Computed values

With MS2, we obtain for HfTaWN3 (space group P3m1) an average DOS within approximately ±0.2 eV of the Fermi level of 0.383 states/eV per atom.
With HSE06, we obtain for InAl3N3Sb (space group P3m1) an average DOS within approximately ±0.2 eV of the Fermi level of 0.105 states/eV per atom.
Calculations on ordered Au3In0.5Al0.5 (space group P4/mmm) (lattice fixed to that of Pt6InAl) with PBEsol yield an average DOS within approximately ±0.2 eV of the Fermi level of 0.292 states/eV per atom.
With rVV10, we obtain for RhNi4 (space group I4/mmm) (+2% biaxial strain in the (001) plane) an average DOS within approximately ±0.2 eV of the Fermi level of 1.646 states/eV per atom, a spin polarization near the Fermi level of -61.43 %, a maximum atom-resolved spin moment of 0.763 Bohr magnetons, an orbital magnetic moment of the most magnetic element of 0.064 Bohr magnetons, a strain energy of 6.513 meV atom⁻¹ and an average of the two in-plane principal stresses (tension taken as positive) of 3.927 GPa.
With r2SCAN, we obtain for CoAl3 (space group P63/mmc) (+2.25% axial strain along [0001] at fixed cross-section) an average DOS within approximately ±0.2 eV of the Fermi level of 0.189 states/eV per atom, a strain energy of 6.277 meV atom⁻¹ and a uniaxial tensile stress (negative in compression) of 6.276 GPa.
Calculations on 2H-TaS2 (space group P63/mmc) with HSEsol+SOC yield an average DOS within approximately ±0.2 eV of the Fermi level of 0.517 states/eV per atom.
Calculations on Nb3Au (space group Pm-3n) with HSE06 yield an average DOS within approximately ±0.2 eV of the Fermi level of 1.264 states/eV per atom, a Poisson's ratio (Voigt–Reuss–Hill average) of 0.384, a vL (polycrystal) of 4.808 km/s, a S-wave velocity of the polycrystalline material of 2.089 km/s and an elastic Debye temperature θD of 270.1 K. Experiment gives it a Debye temperature of 280 K (A15, calorimetric).
With r2SCAN, we obtain for PdNi2CuIn6 (space group Pm) an average DOS within approximately ±0.2 eV of the Fermi level of 0.244 states/eV per atom.